Simulation summary

According to r²SCAN+rVV10, Ca₂MoN₃ (space group P1̄, #2) has a crystal density of 4.05 g/cm^3, an energy above the convex hull of competing phases of 74 meV/atom and an E_coh of 5.28 eV/atom.
According to r²SCAN, averaged at 300 K, In₂S₃ (space group R3m, #160) has an average hole effective mass of 2.09 m_e.
At the hybrid DFT (HSE06) level, LaTeCl (space group P4/nmm, #129) shows a theoretical minimum vertical gap between the valence and conduction bands of 1.21 eV.
At the DFT (PBE) level, Na₃F₂ (space group P3̄m1, #164) shows a theoretical band-gap energy of 0.00 eV.
According to r²SCAN+rVV10, Cs₂TlBiF₆ (space group I4/m, #87) has a ΔE_f of -2.65 eV/atom.
At the hybrid DFT (HSE06) level, In₂Ge₂O₇ (space group Fd3̄m, #227) shows a ΔE_f of -1.66 eV/atom.
According to r²SCAN+D4, NbS₂I₂ (space group C2/m, #12) has a total magnetic moment per atom of 0.00 Bohr magnetons per atom.
At the hybrid DFT (HSE06) level, LiSb₃O₄Br₂ (space group P1, #1) shows a theoretical minimum vertical gap between the valence and conduction bands of 3.61 eV.
At the hybrid DFT (HSE06) level, Rb2ZrBr6 (space group Fm-3m) shows a theoretical minimum vertical gap between the valence and conduction bands of 3.77 eV.
At the DFT (r2SCAN) level, NbNi5Ga4 (space group R-3m) shows a theoretical band-gap energy of 0.00 eV.
Experimentally, CaAu2Ge2 (ThCr2Si2 type, I4/mmm) has a density of 9.58 g/cm³ (X-ray density, X-ray diffraction). According to DFT (r2SCAN), CaAu₂Ge₂ (space group P4/nmm, #129) has a crystal density of 9.34 g/cm^3, an energy above the convex hull of competing phases of 47 meV/atom, an E_coh of 3.79 eV/atom and a density of states at the Fermi level of 0.32 per eV per atom.
According to DFT (r2SCAN), LiPt₂Be (space group P4/mmm, #123) has an atomic volume of 11.8 Å³ per atom.